compound & system & method & remark & result \\
\hline
splitting of the silicon model compound SiH$_{2}$(SiH$_{3}$)-SiH$_{3}$ at the Si-Si bond by the F⁻ anion in water & 6 additional explicit water molecules, 1 M etchant, associative mechanism & r2SCAN-D4/SMD//B3LYP-D4 & this method missed its lab check & Gibbs energy of the reactant complex relative to the separated reactants (25 °C) 27.1 kJ/mol; Gibbs energy of the first transition state relative to the separated reactants (Si-F forms, 25 °C) 64.9 kJ/mol; Gibbs energy of the first intermediate relative to the separated reactants (adduct, 25 °C) 53.6 kJ/mol; Gibbs energy of the second intermediate relative to the separated reactants (with the bond broken and a new group on the center, 25 °C) 100.3 kJ/mol; Gibbs energy of the third intermediate relative to the separated reactants (with the bond broken and a new group on the center, 25 °C) 97.4 kJ/mol; Gibbs energy of the fourth transition state relative to the separated reactants (2 H transfers, 25 °C) 99.5 kJ/mol \\
In-Zn-O in the amorphous phase (In:Zn at. ratio 2:1) & O atom (bonded to 2 In and 1 Zn; 2.91 Å from the defect) at an O vacancy (charge 0; the missing O was bonded to 3 In and 1 Zn; nearest metals Zn at 1.8 Å, In at 1.8 Å, In at 2.5 Å, In at 2.7 Å and Zn at 3.8 Å) & DFT-r2SCAN & not checked against measurements; a learned potential made the glass; with the core hole its sign may differ & initial-state O 1s binding-energy shift (relative to its element's mean in the defect-free film) -0.53 eV; initial-state O 1s binding-energy shift (relative to the same atom without the defect) -0.12 eV \\